wurtzite SiGe (P63mc), +2.4% biaxial strain in the (10-10) plane; PBE0; calculated smallest direct gap: 1.628 eV
MgInAlO₄ (Imma, no. 74), +2% uniaxial strain along [001]; DFT-PBEsol; calculated smallest direct gap: 2.649 eV